compound	space group	method	remark	result
HfO6RuZn	P-421m, No. 113	DFT (r2SCAN)	the magnetic order is undecided	net spin moment 0.22 μB/atom
Nb2O7Si	C2, No. 5	r2SCAN+rVV10	-	net spin moment 0.00 μB/atom
O6Ru2Ti	Pnnm, No. 58	r2SCAN+U	-	B0 247 GPa
CrN2Ti	R-3m, No. 166	PBEsol+DMFT at 600 K with a fixed double counting	-	smaller of the magnetic-ion shares of the valence and conduction band edge states in DMFT, taken as 0 when no gap exists or a wide band sets it 0.00 %
MnIr2Al4	R-3m	DFT (r2SCAN)	-	B0 168 GPa
O6RhRu2	C2/m, No. 12	DFT (r2SCAN)	-	ρ_calc 7.11 g/cm^3; E_compound − E_competing phases 2 meV per atom; cohesive energy Ec 5.03 eV/atom; total DOS at the Fermi energy 0.38 per eV per atom
ordered CaTe0.25Se0.75	R-3m, No. 166	r2SCAN+rVV10	-	net spin moment 0.00 μB/atom
FeIr	P4/nmm, No. 129	r2SCAN with spin-orbit coupling in second variation	-	μ_orb of the most magnetic atom (r2SCAN) 0.057 Bohr magnetons